With PET-OMat-S (machine-learned potential), we obtain for LaIr (R3̄m, no. 166) (constrained to the LaCo lattice) (remark: without LO-TO splitting) a maximum zone-center phonon frequency (no LO-TO splitting) of 163 cm^-1.